Simulation summary

When Al<sub>8</sub>PAs<sub>4</sub>Sb<sub>3</sub> [R3m, #160] is calculated with DFT (r2SCAN), the mean electron effective mass is 0.35 m_e.

We ran DFT (r2SCAN) on B3 BeS (+1.5% isotropic strain within the (111) plane) and found that its mean electron effective mass is 0.37 m_e.

When SrAuO<sub>2</sub> [C2/m, #12] (uniaxial strain ∥ [010]: -1.5%, transverse dimensions constant) is calculated with MS-B86bl, the mean electron effective mass is 0.54 m_e.

When Sr<sub>3</sub>HfSnO<sub>7</sub> [I4mm, #107] is calculated with DFT (PBEsol), the mean electron effective mass is 0.43 m_e.